First-principles data

compound & symmetry & system & functional & remark & result \\
\hline
ErTiGe & - & (001) surface slab, thickness ~8 Å, La replacing the outermost Er atoms & HISS & - & calculated bandgap energy 0.0 eV \\
rhombohedral CrCl3 & - & ultrathin sheet, 2 layers thick & DFT (LDA) & - & EA 5.2 eV \\
Hf2Zr3N5 & I4/mmm & neutral N vacancy (next to 1 Hf and 5 Zr), 50-atom cell & DFT-PBEsol & - & mean density of states in a window of roughly ±0.4 eV centred on EF 0.310 states/eV per atom \\
Sn2Te2Se & - & S atom occupying a Se lattice site in a sheet, 1 out of 7 & DFT-PBEsol & - & substitutional energy 0.0 eV \\
ZrSn4S2Se8 & P3m1 & neutral Sn vacancy (site 4 of 4), vs. pure elements, 45 atoms/cell & MACE-MPA-0+D3(BJ) (machine-learned potential) & - & E_f 4.1 eV \\
ordered Hf0.375Zr0.625N & R-3m & C atom occupying a N lattice site (next to 3 Hf and 3 Zr), 1 out of 16 & N12 & - & substitutional energy 1.2 eV \\
MoGeO2 & R-3m & (11-20) surface, 4.2 Å film & vdW-DF2 & - & workfunction 4.2 eV \\
PbSn5Se5S & Cm & - & DFT-r2SCAN & - & volume per atom 28 Å³/atom \\
wolframite-type ScTaO4 & - & Cr atom occupying a Sc lattice site, 1 out of 4 & DFT-HSE06 & - & calculated widest gap in the density of states around EF 4.466 eV; calculated occupied-unoccupied gap 4.466 eV; total spin magnetic moment of the cell 3 μB; highest spin moment of any atom 2.632 μB \\
RuNiCu9Al & P3m1 & neutral Cu vacancy (next to 3 Al, 10 Cu and 1 Ru), 36-atom supercell & optB88-vdW & - & mean density of states in a window of roughly ±0.4 eV centred on EF 0.650 states/eV per atom \\
MgCdSSe & Pmn21 & (110) surface, 10.8 Å film & DFT-PBEsol & - & E_surf 0.4 J/m² \\
Ge4S6SeTe & R3m & - & DFT (LDA) & doubtful: it includes the strain energy of another functional's geometry & ΔEf -0.4 eV/atom \\
LaPt2Zn2 & I4/mmm & (100) surface, 6.0 Å film & r2SCAN+SOC & doubtful & workfunction 3.8 eV \\
Ir3PtGa4 & P4/mmm & neutral Ga-on-Pt antisite defect, vs. pure elements, 32 atoms/cell & N12 & doubtful: it includes the strain energy of another functional's geometry & E_f 1.8 eV \\
Sc4Pd2CuIn & R-3m & - & TM & - & mean density of states in a window of roughly ±0.4 eV centred on EF 0.752 states/eV per atom \\
Ge2C & I41/amd & (110) face, thickness t = 3.7 Å & DFT-r2SCAN & - & mean density of states in a window of roughly ±0.2 eV centred on EF 0.574 states/eV per atom \\
Au4AgSn & C2/m & - & r2SCAN+SOC & doubtful: it includes the strain energy of another functional's geometry & ΔEf 0.0 eV/atom \\
YVOSe2 & C2/m & Ca atom occupying an Y lattice site, 1 out of 6 & DFT-PBEsol & - & substitutional energy 0.8 eV \\
NaAgGa2S4 & I-4 & neutral Ga vacancy (site 1 of 2), 32-atom supercell & MGGAC & - & total spin magnetic moment of the cell 2.959 μB; highest spin moment of any atom 0.320 μB \\
MgAg3 & P63/mmc & - & AM05 & doubtful: it includes the strain energy of another functional's geometry & ΔEf -0.2 eV/atom \\
Cd2SnZn2Te5 & Cm & neutral Te vacancy (next to 3 Cd and 1 Zn), vs. pure elements, 30 atoms/cell & r2SCAN+D3(BJ) & - & E_f 2.7 eV \\
LaRhSn2 & Cmcm & (100) surface, 9.0 Å film & DFT-HSE06 & - & calculated bandgap energy 0.0 eV \\
TiNb3Co8Al4 & Pm-3m & - & AM05 & doubtful: it includes the strain energy of another functional's geometry & ΔEf -0.4 eV/atom \\
YMoN3 & C2/c & vanadium atom occupying a Mo lattice site, 1 out of 8 & DFT-HSE06 & - & calculated widest gap in the density of states around EF 1.689 eV; calculated occupied-unoccupied gap 1.171 eV; total spin magnetic moment of the cell 1 μB; highest spin moment of any atom 0.554 μB \\
Zr2TaC2N & P3m1 & Si substituting for C (next to 3 Ta and 3 Zr), 1 in 8 & DFT-r2SCAN & - & substitutional energy 3.4 eV \\
Sc6Ru5Ag & Immm & (001) face, thickness t = 6.7 Å & DFT-r2SCAN & - & E_surf 2.2 J/m² \\
Sc4InAlN6 & P3m1 & Sn atom occupying an In lattice site, 1 out of 4 & DFT-HSE06 & - & calculated widest gap in the density of states around EF 1.508 eV; calculated occupied-unoccupied gap 0.000 eV \\
MgHf2C & R-3m & - & rev-vdW-DF2 & - & mean density of states in a window of roughly ±0.4 eV centred on EF 0.418 states/eV per atom \\
LuBiO4 & P2/c & (010) face, thickness t = 10.8 Å & DFT-r2SCAN & doubtful: the cells may differ in a second way, such as a distortion that only some of them made, so their differences needn't come from the stated change & E_surf 1.3 J/m² \\
CePdP & P63/mmc & (11-20) face, thickness t = 4.1 Å & DFT-PBEsol & - & ⟨dNN⟩ 2.559 Å; distance between the top and bottom atomic planes of the slab 2.155 Å; separation of the closest pair of atoms 2.399 Å \\
CdZnO2 & P2 & Ga substituting for Cd (site 2 of 2), 1 in 6 & LAK & - & calculated widest gap in the density of states around EF 0.576 eV; calculated occupied-unoccupied gap 0.000 eV \\
GaAl3PSb3 & Amm2 & Se atom occupying a P lattice site, x_Se = 25% & MN12-L & - & calculated widest gap in the density of states around EF 0.544 eV; calculated occupied-unoccupied gap 0.000 eV \\